First-principles data

r2SCAN+rVV10 predicts that monoclinic Sr2CoReO6 (No. 14) (remark: not the ground state) has a net magnetization of 0.20 μB per atom.
rev-vdW-DF2 predicts that tetragonal MgFeNi2C (No. 123) has a net magnetization of 0.02 μB per atom.
DFT-LDA predicts that a (10-10) slab of hexagonal U2Co3Si (No. 194) (4.4 Å thick) has a net magnetization of 0.51 μB per atom.
SOGGA predicts that an atomically thin sheet of trigonal Ca2MnI6 (No. 162) (1L nanosheet) has a net magnetization of 0.56 μB per atom.